Computed values

Within r2SCAN+rVV10//rev-vdW-DF2, the MoSi2(10-11) surface reaction SiBr3Cl* → SiBr2Cl* + Br* (hexagonal crystal structure, Si-terminated slab) (remark: not checked against measurements; the surface itself rearranges) is found to have a surface reaction energy ΔE, each adsorbate in its own cell of -1.19 eV.
A surface O atom (bonded to H and Ga, and to Ga of the adsorbate; 0.3 Å below the adsorbate-free surface's top heavy atom) beside the adsorbed product of the step O-GaMe2* + O3 → O-GaMe(OOOMe)* (earlier: GaMe3 binds at O-H and loses Me as CH4) on hydroxylated β-Ga2O3(010) surface with 5.8 terminal and 5.8 bridging OH groups per nm² (surface coverage 0.73 nm⁻²) was studied in r2SCAN ΔSCF on r2SCAN+rVV10 geometries (remark: its lab check passed, but had no case like this; the product may have lower forms), where its O 1s BE (vs. E_vac of the adsorbate-free surface, one-point calibration to experiment) equals 537.80 eV, its O 1s CLS relative to the substrate component equals 2.06 eV, its initial-state part of BE(O 1s) − BE(substrate O 1s) equals 1.16 eV and its final-state contribution to the O 1s core-level shift relative to the substrate peak equals 0.90 eV.
An O atom (bonded to 2 Ga and 1 Zn; 3.74 Å from the defect) at interstitial H (charge +1; as a hydroxyl; nearest metals Ga at 2.5 Å, Zn at 2.6 Å, In at 3.0 Å, Zn at 3.0 Å and Zn at 3.1 Å) in amorphous oxide with a metal composition of In:Ga:Zn = 1:3:6 was studied in HSE06 on r2SCAN geometries (remark: such values missed their lab check; a learned potential made the glass), where its C_Q(¹⁷O) equals 5.52 MHz.
The reaction O-H* + SiH3(NiPr2) → O-SiH3* + HNiPr2 (first ligand exchange) on hydroxylated rutile SnO2(110) with 4.7 on-top OH and 4.7 bridging OH per square nanometre (surface cell area 1.29 nm²) was studied in transition-state theory on rev-vdW-DF2//r2SCAN+rVV10 (remark: r2SCAN+rVV10 missed its lab check on barriers; a higher saddle may lie on the way; a lower path may exist; other bonds change too; sensitive to the slab's thickness), where its log10 k_ads→TS (k in s⁻¹) at 100 °C equals 11.5, its log10 k_ads→TS (k in s⁻¹) at 200 °C equals 11.7, its log10 k_ads→TS (k in s⁻¹) at 300 °C equals 11.8 and its log10 k_ads→TS (k in s⁻¹) at 400 °C equals 11.9.
Within HSE06, an O vacancy near the interface of a HfO2 and SiO2 bilayer on Si(110), HfO2 outermost (0.1 Å into the amorphous HfO2 from interface 2, the first interface of SiO2 with HfO2, at a site bonded to 2 Hf + 1 Si) (remark: one site in one model; a nearby site is lower; a lower state of another sort isn't counted; a lower structure may be missing; this method missed its lab check) is found to have an effective electron correlation energy, U_eff, of the defect in charge state +1 of 0.36 eV.
Within binary-encounter-Bethe (BEB) theory on G0W0 levels//ωB97X-D3(BJ), gaseous InCl2(NSi2H6) (name: dichloro(disilylamido)indium) (remark: not checked against measurements) is found to have a Maxwellian electron-impact ionization rate coefficient at T_e = 2 eV of 4e-16 m³/s, a Maxwellian electron-impact ionization rate coefficient at T_e = 3 eV of 3.9e-15 m³/s, a Maxwellian electron-impact ionization rate coefficient at T_e = 5 eV of 2.8e-14 m³/s and a Maxwellian electron-impact ionization rate coefficient at T_e = 10 eV of 1.5e-13 m³/s.
gaseous SiF3(iPr-amd) (name: (N,N'-diisopropylacetamidinato)trifluorosilane) was studied in binary-encounter-Bethe (BEB) theory on G0W0 levels//ωB97X-D3(BJ) (remark: not checked against measurements), where its peak position of the electron-impact ionization cross section equals 84 eV.
Within PBEsol on HSE06 geometries, the Y_Ti–F_O complex in anatase titanium(IV) oxide (I4_1/amd) (charge +1, spin 1/2, about C2v symmetry, nucleus: Y with 5 O at 2.14 to 2.33 Å and 1 F at 2.22 Å, part of the defect, 2.33 Å from the atom with the most spin) (remark: a lower, rearranged state exists) is found to have a local spin population from Voronoi analysis of -0.001 electrons.
Within B2GP-PLYP-D3(BJ)//ωB97X-D3(BJ), the gas-phase dissociative electron attachment e⁻ + Cr(CO)4(PMe3) → Cr(CO)3(PMe3)⁻ + CO (remark: not checked against measurements; a ground state's spin is unsure; spin-contaminated) is found to have a thermodynamic threshold (T = 0 K) of 1.23 eV.
Within RPBE, C diffusion along the coincidence interface of Cu(111) with Mo(110) (matched at 10:8 surface cells, rotated by 5.3°, Mo strained by 0.3% and -1.7%) (remark: the same calculation in r2SCAN missed its lab check; an idealized interface) is found to have an energy change on segregation from the lowest-energy site in bulk Cu (negative if energetically favourable) of -2.09 eV.
Within transition-state theory on r2SCAN+rVV10, the reaction Si-O + NH3 → Si-NH2 + H-O of one molecule with one Si-O bond in non-crystalline CaMgSi2O6 (at a representative 1.68 Å Si–O bond, with the attacked Si coordinated by 4 O, and the leaving O by 2 Si and 1 Mg at 96° and 126° to that bond) (remark: not checked against measurements; a learned potential made the glass; other bonds change too; may be several orders of magnitude too high; the search is unsure in glasses with a metal; rough, as the saddle's unstable mode wasn't resolved; includes a lasting rearrangement of the glass; no tunnelling or back reaction) is found to have a log₁₀ k_eff (effective rate per bond in s⁻¹, equilibrium with 1 bar gas, 25 °C) of -29.1.
Within r2SCAN+rVV10, a shorted thin-film capacitor of wurtzite-structured Al0.67Sc0.33N(0001) with Ti-terminated TiN(111) as top and bottom electrodes (8 cation planes thick, ordered alloy with zigzag chains of the rarer cation, rock-salt TiN strained to fit the film, abrupt single-domain model, with 1 N removed and 1 O added for each outermost cation at its top interface) (remark: not checked against measurements; the electrode is strained by up to 5.6%) is found to have an energy per unit area for upward polarization relative to downward of -0.98 J/m^2 and a V_top for equally stable P↑ and P↓ states (first order) of 0.46 V.